At the DFT-r2SCAN level, CrRh9V2 (#123) shows an incompressibility of 260 GPa.
According to DFT-PBEsol, Co3Fe2Ni2Pd (#65) has an incompressibility of 223 GPa.